Compound  Space group  System  Method  Tensile surface stress averaged over directions [N/m]
Cr<sub>2</sub>IrB<sub>2</sub>(100) slab  #58  outermost layer Cr, subsurface IrB<sub>2</sub>  r²SCAN  1.3
NdPtGa(001) slab  #62  outermost layer Nd, subsurface Pt  r²SCAN  2.1
tetragonal LaC<sub>2</sub>(001) slab  #139  outermost layer C, subsurface La  r²SCAN  1.3
MoP2  Cmc21  (100) surface, ending in MoP2 over MoP2  r²SCAN  1.0
Mg<sub>5</sub>Rh<sub>2</sub>(10-11) slab  #194  outermost layer a half-occupied layer of Mg, subsurface Mg and 2 Rh  r²SCAN  0.4
HfAl<sub>2</sub>Ge(101) slab  #139  outermost layer a half-occupied layer of Ge, subsurface Al  r²SCAN  1.3
Ca<sub>2</sub>Cu<sub>6</sub>P<sub>5</sub>(101) slab  #139  outermost layer Cu, subsurface P, P, Cu and Ca  r²SCAN  1.4
SrMg<sub>2</sub>Sb<sub>2</sub>(10-12) slab  #164  outermost layer Sb, subsurface Mg  r²SCAN+rVV10  0.0